Computed values

| compound | system | theory | remark | Bader charge of the attacked La [e] | Bader charge of the leaving O [e] |
|---|---|---|---|---|---|
| La2Si2O7 (amorphous) | reaction La-O + HCl → La-Cl + H-O of one molecule with one La-O bond, at one 2.51 Å bond picked as typical, with the attacked La bonded to 7 O, and the leaving O to 1 Si and 2 La at angles of 97° and 136° to the bond, before the molecule comes | r2SCAN+rVV10 | a learned potential made the glass | 2.21 | -1.54 |